Simulation summary

A two-dimensional crystal of H1 Si1 [P-3m1, #164] (5-layer-thick film) was studied in rev-vdW-DF2, where its cleaving energy equals 0.20 J/m^2.
Within PBE+D3(BJ), a sheet of 3R-WS2 [R3m] (4 layers) is found to have a cleaving energy of 0.59 J/m^2.
A two-dimensional crystal of Re1 S1 Te1 [P6_3mc, #186] (2-layer-thick film) was studied in PBE+rVV10L, where its cleaving energy equals 0.42 J/m^2.
Within rev-vdW-DF2, a sheet of GeSb2Se4 [R3m] (2 layers) is found to have a cleaving energy of 0.41 J/m^2.
Within LDA, a two-dimensional crystal of alpha-germanium(II) selenide (1L nanosheet) is found to have a cleaving energy of 0.43 J/m^2.
Within r2SCAN+D3(BJ), a two-dimensional crystal of O4 Sn3 Zn1 [Pmm2, #25] (2-layer-thick film) is found to have a cleaving energy of 0.43 J/m^2.
Within SevenNet-0+D3(BJ) (machine-learned potential), a two-dimensional crystal of Hf1 S2 Se2 Sn1 [P2/m, #10] (2-layer-thick film) is found to have a cleaving energy of 0.35 J/m^2.
Within PBE+D3(BJ), a two-dimensional crystal of Ga1 In1 Se2 [Cm, #8] (2-layer-thick film) is found to have a cleaving energy of 0.30 J/m^2.